CaAgGe₂ in No. 62, calcium-site yttrium (Y_Ca), 1/8 substitution | PET-MAD-S 1.6 (machine-learned potential) | substitutional energy -0.3 eV
LaSbP2 in Cm, (010) surface, 15.9 Å film | HSE06 (remark: doubtful: the cells may differ in a second way, such as a distortion that only some of them made, so their differences needn't come from the stated change) | calculated E_g^dir 0.375 eV